Calculations on GaN (space group P63mc) doped with 2.7×10²¹ cm⁻³ Hf (6.25% of the Ga sublattice) (regularly spaced neutral dopants, constrained to the pristine r2SCAN cell, no SO coupling) with r²SCAN (remark: the same calculation in HSE06 missed its lab check; the mass is rough, as the band is strongly mixed) yield a m*$_{e}$,opt of 0.743 m_0 and a Drude plasma frequency of 2.26 eV.